Computed values

With rVV10, we obtain for a neutral vacancy on the hafnium sublattice (site 3 of 3) in trigonal Hf3TaS7Se [P3m1, #156] (36-site supercell) an electronic density of states near the Fermi level (within about 0.4 eV) of 0.320 states/eV per atom.
Calculations on a neutral Sb-on-Rh antisite in VRhSb [F-43m] (24-atom cell) with HSE12 yield an electronic density of states near the Fermi level (within about 0.4 eV) of 0.192 states/eV per atom, a spin polarization near the Fermi level of 12.37 %, a net μ_spin per cell of 14.65 μ_B and a max. atomic spin moment ms of 2.022 μ_B.
With HSE06, we obtain for tetragonal Sc2Te [I4/mmm, #139] an electronic density of states near the Fermi level (within about 0.4 eV) of 0.686 states/eV per atom.
With LDA (VWN), we obtain for a tungsten-on-molybdenum substitution (next to 2 Mo and 6 V) in rhombohedral V3Mo4 [R-3, #148] (substituted fraction x = 1/16) an electronic density of states near the Fermi level (within about 0.4 eV) of 0.745 states/eV per atom.
With BEEF-vdW, we obtain for a nickel-on-gold substitution in tetragonal TiAu2 [I4/mmm, #139] (substituted fraction x = 1/18) an electronic density of states near the Fermi level (within about 0.4 eV) of 0.676 states/eV per atom, a spin polarization near the Fermi level of 23.38 %, a net μ_spin per cell of 2.893 μ_B and a max. atomic spin moment ms of 0.296 μ_B.
Calculations on a cadmium-on-gallium substitution in trigonal Y3NiIn2Ga3 [P31m, #157] (substituted fraction x = 1/9) with PBEsol yield an electronic density of states near the Fermi level (within about 0.4 eV) of 0.401 states/eV per atom.
With rVV10, we obtain for a zirconium-on-vanadium substitution in L12 VIr3 (25% Zr-doped) an electronic density of states near the Fermi level (within about 0.4 eV) of 0.632 states/eV per atom.
With MS1, we obtain for a neutral vacancy on the germanium sublattice in orthorhombic ZrWGe [Pnma, #62] (24-site supercell) an electronic density of states near the Fermi level (within about 0.4 eV) of 0.462 states/eV per atom.
With AM05, we obtain for a silver-on-arsenic substitution in famatinite-type Cu3AsSe4 (substituted fraction x = 1/4) an electronic density of states near the Fermi level (within about 0.4 eV) of 0.492 states/eV per atom.
Calculations on a neutral vacancy on the europium sublattice in cubic europium hexaboride [Pm-3m, #221] (28-site supercell) with PBEsol yield an electronic density of states near the Fermi level (within about 0.4 eV) of 0.860 states/eV per atom, a spin polarization near the Fermi level of 89.35 %, a net μ_spin per cell of 19.65 μ_B and a max. atomic spin moment ms of 6.390 μ_B.
With HSE06, we obtain for Ni5AuIn2 [I4/mmm] an electronic density of states near the Fermi level (within about 0.4 eV) of 0.241 states/eV per atom, a spin polarization near the Fermi level of 5.56 % and a max. atomic spin moment ms of 0.839 μ_B.
Calculations on LaAg3In2 [P63/mmc] with vdW-DF3-opt1 yield an electronic density of states near the Fermi level (within about 0.4 eV) of 0.402 states/eV per atom.
With PBEsol, we obtain for Au substituting for Mn in MnHg3Se4 [P-43m] (1 in 4) an electronic density of states near the Fermi level (within about 0.4 eV) of 0.198 states/eV per atom, a spin polarization near the Fermi level of 64.25 %, a net μ_spin per cell of 13.97 μ_B and a max. atomic spin moment ms of 4.032 μ_B.
Calculations on a zinc-on-tin substitution in cubic Ti3Sn [Pm-3m, #221] (substituted fraction x = 1/8) with HSE06 yield an electronic density of states near the Fermi level (within about 0.4 eV) of 0.908 states/eV per atom.
With PBEsol, we obtain for a neutral yttrium-on-cobalt antisite defect in monoclinic Y3Fe2Co6Ni [C2/m, #12] (36-site supercell) (remark: doubtful: it relaxed to a cell whose proportions differ from the given one's by over 8%) an electronic density of states near the Fermi level (within about 0.4 eV) of 1.246 states/eV per atom, a spin polarization near the Fermi level of -25.51 %, a net μ_spin per cell of 20.23 μ_B and a max. atomic spin moment ms of 2.031 μ_B.
With PBEsol, we obtain for a neutral vacancy on the iridium sublattice (site 1 of 3) in orthorhombic FeIr5 [Cmmm, #65] (48-site supercell) an electronic density of states near the Fermi level (within about 0.4 eV) of 1.105 states/eV per atom, a spin polarization near the Fermi level of -0.03 %, a net μ_spin per cell of 1.846 μ_B and a max. atomic spin moment ms of 2.380 μ_B.
Calculations on tetragonal CaFeSn3 [I4mm, #107] with r2SCAN+rVV10 yield an electronic density of states near the Fermi level (within about 0.4 eV) of 0.553 states/eV per atom, a spin polarization near the Fermi level of -37.29 % and a max. atomic spin moment ms of 2.244 μ_B.
With PBEsol, we obtain for a neutral vacancy on the silicon sublattice (site 1 of 3) in tetragonal Ca2TaPt3Si4 [P-4m2, #115] (40-site supercell) an electronic density of states near the Fermi level (within about 0.4 eV) of 0.431 states/eV per atom.
With r2SCAN, we obtain for Ag substituting for Al (11-fold site) in Cu2Al3 [P-3m1] (1 in 18) an electronic density of states near the Fermi level (within about 0.4 eV) of 0.235 states/eV per atom.
Calculations on a neutral vacancy on the tantalum sublattice in cubic TaFeCo4 [F-43m, #216] (24-site supercell) with PBEsol yield an electronic density of states near the Fermi level (within about 0.4 eV) of 1.213 states/eV per atom, a spin polarization near the Fermi level of -53.66 %, a net μ_spin per cell of 30.45 μ_B and a max. atomic spin moment ms of 2.773 μ_B.
With r2SCAN+SOC, we obtain for a neutral vacancy on the palladium sublattice (site 1 of 3) in tetragonal Zr3Pd5 [P4/mmm, #123] (32-site supercell) an electronic density of states near the Fermi level (within about 0.4 eV) of 0.561 states/eV per atom.
Calculations on orthorhombic Ta2NbRu3GeSi2 [Amm2, #38] with HSE06 yield an electronic density of states near the Fermi level (within about 0.4 eV) of 0.410 states/eV per atom.
With HISS, we obtain for Sn substituting for Ge (10-fold site) in LaGe5 [Immm] (1 in 20) an electronic density of states near the Fermi level (within about 0.4 eV) of 0.324 states/eV per atom.
With r2SCAN, we obtain for a neutral vacancy on the zinc sublattice (site 1 of 5) in trigonal RhZn15 [P312, #149] (48-site supercell) an electronic density of states near the Fermi level (within about 0.4 eV) of 0.240 states/eV per atom.
With r2SCAN, we obtain for Cu substituting for Pt (site 2 of 4) in Zr2NbPt9 [P4/mmm] (1 in 18) (remark: doubtful: the average over energy may be far from the value at the Fermi level itself, and can even change the other way) an electronic density of states near the Fermi level (within about 0.4 eV) of 0.764 states/eV per atom.
Calculations on tetragonal V2PtSi2 [P4/mbm, #127] with HSE06 yield an electronic density of states near the Fermi level (within about 0.4 eV) of 0.462 states/eV per atom.
Calculations on AlB2-type ytterbium diboride with OFR2 yield an electronic density of states near the Fermi level (within about 0.4 eV) of 0.345 states/eV per atom.
With r2SCAN, we obtain for a carbon-on-nitrogen substitution (next to 3 V and 3 Zr) in trigonal ZrTiVN3 [P3m1, #156] (16.7% C-doped) an electronic density of states near the Fermi level (within about 0.4 eV) of 0.469 states/eV per atom.
With HISS, we obtain for rhombohedral VTi3C3N [R3m, #160] an electronic density of states near the Fermi level (within about 0.4 eV) of 0.232 states/eV per atom.
Calculations on a neutral vacancy on the aluminum sublattice (next to 4 Pt) in tetragonal Pt2CuAl3 [P-4m2, #115] (24-site supercell) with HSE06 yield an electronic density of states near the Fermi level (within about 0.4 eV) of 0.328 states/eV per atom.
With LDA, we obtain for BaMg4Ge2Si [P4/mmm] an electronic density of states near the Fermi level (within about 0.4 eV) of 0.197 states/eV per atom.
Calculations on Si substituting for C (6-fold site) in UCrC2 [Pnma] (1 in 16) with PBEsol yield an electronic density of states near the Fermi level (within about 0.4 eV) of 0.989 states/eV per atom.